Calculated properties

* monoclinic CsHMoO$_{9}$Sb$_{2}$ (space group No. 14): DD-r2SCANH+SOC computed minimum vertical band gap 5.144 eV
* BaHfSb2O8 (space group C2/m), -0.75% biaxial strain in the (001) plane: r²SCAN elastic strain energy 0.786 meV/atom, mean biaxial stress (tension positive) -0.774 GPa
* hexagonal AgAlY (space group No. 187): N12 electronic DOS in a window of about ±0.2 eV centered on the Fermi energy 0.575 states/eV per atom, ΔE relative to Imm2 24.29 meV/atom
* rhombohedral AuIr$_{3}$ (space group No. 166): r²SCAN crystallographic density D$_{x}$ 21.35 g cm⁻³, avg. NN distance r$_{NN}$ 2.705 Å, cell length a 2.760 Å, unit-cell edge length c 27.37 Å, min. NN distance for Au 2.760 Å